| compound | space group | method | result |
|---|---|---|---|
| tantalum carbosulfide | P-3m1 | r2SCAN meta-GGA | ratio of the second-greatest to the greatest of the three principal plasma energies 1; share of sunlight that a flat surface absorbs 47 %; transmittance of daylight through a film 10 nm thick 38 %; plasmonic quality −ε1/ε2 at 633 nm 0.00; reflectance at 633 nm 54 %; contrast of the reflectance between polarisations at 633 nm 15 points |
| Ti6Ta2O | I4/mmm | r2SCAN meta-GGA | formation energy -0.61 eV/atom |
| SnGeS2 | P2_1 | G0W0 with spin-orbit coupling | theoretical band gap 2.19 eV |
| CsRuC3N3 | I-43m | r2SCAN+rVV10 | bulk modulus 86 GPa |
| Nb3Al5Ga6MgO24 | Cm | r2SCANh | density 4.85 g/cm³; energy above competing phases 29 meV/atom |
| PdTl2As4Se6S2 | Cm | r2SCAN+rVV10 | formation energy -0.24 eV/atom |
| LaCaNa3N | P3m1 | vdW-DF-cx | formation energy -0.42 eV/atom |
| Sc4SiN3 | P6_3/mmc | r2SCAN meta-GGA | net magnetic moment 0.00 μB/atom |